RuCu [Pm-3m] was studied in PET-OMAD-S (machine-learned potential), where its energy relative to the Cmmm structure equals 81.78 meV/atom.

Experiment gives unstrained YCrO3 (orthorhombic perovskite, Pnma) an ordered moment of 3 μB (for Cr, neutron diffraction). YCrO3 [Pnma] (-1.5% biaxial strain in the (001) plane) was studied in PBEsol (remark: not the ground state), where its largest spin moment on one atom equals 2.292 μB, its energy relative to the unstrained cell equals 5.199 meV/atom and its mean in-plane stress, positive in tension equals -5.117 GPa.

Within GW (G0W0 from PBE), TiGeSi2O8 [P3m1] is found to have a calculated band gap of 7.1 eV.

LiAg<sub>2</sub> [P-3m1] was studied in PET-OMAD-S (machine-learned potential), where its bulk modulus equals 68 GPa.

KCaZrTaO<sub>6</sub> [F-43m] was studied in RPBE, where its electron effective mass equals 0.48 electron masses.

MoN [P6<sub>3</sub>/mmc] (biaxial ε<sub>∥</sub> = +2%, (0001) plane) was studied in PBE, where its strain normal to the (0001) plane equals -1.038 %.

CuMn<sub>2</sub>SbSe<sub>4</sub> [Cm] was studied in LDA (remark: doubtful: the gap is so narrow that the bands may be crossed or inverted), where its calculated smallest direct gap equals 0.376 eV.

Within optB88-vdW, ZrTi<sub>2</sub>N<sub>3</sub> [Immm] (under uniaxial strain of -3% in the [010] direction) is found to have a volume of 10 Å³ per atom.

CdMnTe<sub>2</sub> [Cm] (biaxial ε<sub>∥</sub> = +0.75%, (001) plane) was studied in PBE, where its largest spin moment on one atom equals 4.670 μB, its energy relative to the unstrained cell equals 0.822 meV/atom and its mean in-plane stress, positive in tension equals 0.511 GPa.

defect chalcopyrite ZnGa<sub>2</sub>S<sub>4</sub> [I-4] (under uniaxial strain of +0.5% in the [100] direction) was studied in PBEsol, where its electron effective mass equals 0.22 electron masses.

Within WC, Ba2SrHf3O9 [P-3m1] is found to have an electron effective mass of 0.46 electron masses.

SrSnO3 [P4/mbm] (-1.5% biaxial strain in the (001) plane) was studied in rigid-ion Morse (force field), where its energy relative to the unstrained cell equals 5.163 meV/atom and its mean in-plane stress, positive in tension equals -4.244 GPa.

Measurements on Cu2O (phase not stated) find a density of 6 g/cm³ (cubic crystals). Within PBEsol, Cu<sub>2</sub>O [R-3m] is found to have a lattice constant a of 6.317 Å, a lattice constant c of 10.53 Å, a density of 3.919 g/cm³, a mean distance to the nearest neighbour of 1.837 Å, a shortest distance from O to its first shell of neighbours of 1.828 Å and a longest distance from O to its first shell of neighbours of 1.882 Å.

zinc-blende GaBi [F-43m] was studied in SevenNet-0 (machine-learned potential), where its bulk modulus equals 29 GPa.

Within PBE0@PBE, vacancy-ordered double perovskite Cs<sub>2</sub>PbCl<sub>6</sub> [Fm-3m] is found to have a calculated band gap of 3.3 eV.

TaPI [P-6m2] (P-6m2 ordering, 5% unlike pairs) was studied in r2SCAN+D3(BJ), where its formation energy equals -0.3 eV per atom.

Within r2SCAN, InZnSiN<sub>3</sub> [Cc] (biaxial ε<sub>∥</sub> = +2.4%, (001) plane) is found to have an energy relative to the unstrained cell of 14.63 meV/atom and a mean in-plane stress, positive in tension of 8.101 GPa.

Within PBE+D3(BJ), trigonal HfSnTe4 [No. 164] is found to have a density of states within about 0.2 eV of the Fermi level of 0.345 states/eV per atom, a shear modulus (Hill average) of 14.43 GPa, a Young's modulus (Hill average) of 37.47 GPa, an elastic constant C11 of 71.53 GPa, an elastic constant C12 of 22.11 GPa and an elastic constant C13 of 16.49 GPa.

LuRu<sub>2</sub>Si<sub>2</sub> [I4/mmm] (at the lattice parameters of LaRu<sub>2</sub>Si<sub>2</sub>) was studied in PBEsol, where its lowest optical phonon at the zone centre (negative if imaginary) equals 77.86 cm⁻¹.

PbSiF<sub>6</sub> [R-3] was studied in LDA (remark: doubtful), where its hole mass (harmonic mean over directions) equals 4.315 m_e.

ordered Ga<sub>0.8</sub>Al<sub>0.2</sub>As<sub>0.4</sub>Sb<sub>0.6</sub> [R3m] was studied in WC (remark: doubtful), where its density of states within about 0.2 eV of the Fermi level equals 0.031 states/eV per atom.

Within PBEsol, CoCuAl2 [P-6m2] is found to have a magnetic moment of 0.2 μB per atom.

ordered Hf<sub>0.25</sub>Zr<sub>0.5</sub>Ti<sub>0.25</sub>Si [Pm] (biaxial ε<sub>∥</sub> = +1%, (001) plane) was studied in PBE, where its lattice constant a equals 5.291 Å, its lattice constant b equals 3.799 Å, its lattice constant c equals 6.825 Å, its density equals 6.310 g/cm³, its mean distance to the nearest neighbour equals 2.589 Å and its shortest distance from Ti to its first shell of neighbours equals 2.643 Å.

Within PBE, Ga<sub>3</sub>PAs<sub>2</sub> [I-4m2] is found to have an elastic constant C33 of 107.6 GPa, an elastic constant C44 of 54.92 GPa, a Poisson's ratio (Hill average) of 0.226, a Vickers hardness (empirical estimate) of 6.627 GPa, a longitudinal speed of sound in a polycrystal of 5.115 km/s and a transverse speed of sound in a polycrystal of 3.042 km/s.